Crystal & Symmetry & System & Method & Remark & Result \\
\hline
ordered Sc0.4In0.6N & Imm2 & - & PET-OMat-S (machine-learned potential) & - & K_0 126 GPa \\
CoPt7 & Fm-3m & - & HSE06 hybrid DFT & doubtful & minimum optical phonon frequency ω_min at the Γ point (imaginary modes negative) 80.61 cm⁻¹ \\
CaLaPd & Cmcm & - & GGA-PBEsol & without LO-TO splitting & top zone-centre optical mode 172 cm⁻¹ \\
AgHg2GaS4 & I-42m & - & HSE06 hybrid DFT & - & computed band gap E_g 1.18 eV \\
CsKCdS2 & P3m1 & - & PET-MAD-S 1.6 (machine-learned potential) & - & mean atomic volume 32.6 A^3/atom \\
TiAuZn2 & P4/mmm & - & HSE06 hybrid DFT & - & formation energy from the elements -0.20 eV/atom \\
VSnO4 & I4_1md & - & HSEsol & doubtful: the cell and its end members may not have kept one structure & enthalpy of mixing ΔH_mix from the P42/mnm end members SnO2 and VO2 12.43 meV atom⁻¹ \\
GaAl2P2As & P3m1 & -1% uniaxial strain along [11-20] & HSE06 hybrid DFT & - & computed band gap E_g 2.01 eV \\